{"formula": "additional Sn atom in phosphosilicate glass (PSG) containing one P atom for every eight Si atoms", "case": "mean over the most stable site of each cell", "xc": "HSE06 on r²SCAN geometries", "remark": "not checked against measurements; the glass is a bond-switching model; charge or spin leaves the guest in some cells; inside a band", "(3+/2+) CTL above the VBM [eV]": -0.38}
{"formula": "diamond (carbon)", "case": "Ge-H pair (Ge(C)–H(i)), total magnetic moment 0 μB for q = +1 and 1 μB for q = 0", "xc": "r2SCAN", "remark": "it has rearranged away from the named sites; the pair isn't bound at some charges; this method missed its lab check", "(+/0) CTL above the VBM [eV]": 0.90, "(+/0) CTL below the CBM [eV]": 3.46}
{"formula": "4H-silicon carbide", "case": "C-Sc pair (C(Si)–Sc(Si)), lowest-energy configuration for each charge state", "xc": "HSE06", "remark": "its two charges lie on unlike sites or axes; not checked against measurements", "(+/0) CTL above the VBM [eV]": 0.25, "pressure coefficient of the (+1/0) charge transition level with respect to the valence band edge [meV/GPa]": 29, "shift per unit pressure of the (+1/0) trap depth measured from the conduction band edge, E_C − E_T [meV/GPa]": -27}
{"formula": "diamond-cubic Ge", "sg": "Fd-3m", "case": "Al on Ge's site next to S on Ge's site, in its lowest form at each charge", "xc": "DD-r²SCAN", "(+/0) CTL above the VBM [eV]": 0.36, "pressure coefficient of the (+1/0) charge transition level with respect to the valence band edge [meV/GPa]": 16, "shift per unit pressure of the (+1/0) trap depth measured from the conduction band edge, E_C − E_T [meV/GPa]": 32}